* VNbO4 in Cmmm, no spin: PBE+U (remark: doubtful: it includes the strain energy of another functional's geometry) energy relative to the ferromagnetically initialized configuration 981.5 meV per V atom
* HfVO4 in Pc, no spin: GGA-PBEsol energy relative to the ferromagnetically initialized configuration 170.6 meV per V atom
* LiVF4 in I41/a, no spin: r²SCAN (remark: doubtful: it includes the strain energy of another functional's geometry) energy relative to the ferromagnetically initialized configuration 1697 meV per V atom
* Ta2VO6 in P42/mnm, no spin: PBE+U (remark: doubtful: it includes the strain energy of another functional's geometry) energy relative to the ferromagnetically initialized configuration 2190 meV per V atom
* WVSe2Te2 in P-6m2, no spin: GGA-PBEsol (remark: doubtful: it includes the strain energy of another functional's geometry) energy relative to the ferromagnetically initialized configuration 16.38 meV per V atom
* alpha-VSO5, no spin: PBE+U (remark: doubtful: it includes the strain energy of another functional's geometry) energy relative to the ferromagnetically initialized configuration 1236 meV per V atom
* hexagonal BaVSe3, spins alternating (0001) planes: MS2 (remark: doubtful: it includes the strain energy of another functional's geometry) energy relative to the ferromagnetically initialized configuration 216.3 meV per V atom
* AuVO2 in R-3m, no spin: r²SCAN (remark: doubtful: it includes the strain energy of another functional's geometry) energy relative to the ferromagnetically initialized configuration 219.8 meV per V atom
* WVSe4 in P21/c, no spin: RPBE (remark: doubtful: it includes the strain energy of another functional's geometry) energy relative to the ferromagnetically initialized configuration 135.4 meV per V atom
* SrV2C2 in P4mm, no spin: PW91 (remark: doubtful: it includes the strain energy of another functional's geometry) energy relative to the ferromagnetically initialized configuration 1.42 meV per V atom
* Na2VAlO4 in C2/m, no spin: revPBE (remark: doubtful: it includes the strain energy of another functional's geometry) energy relative to the ferromagnetically initialized configuration 621.9 meV per V atom
* cubic SrVO3, no spin: LDA (VWN) (remark: doubtful: it includes the strain energy of another functional's geometry) energy relative to the ferromagnetically initialized configuration -0.95 meV per V atom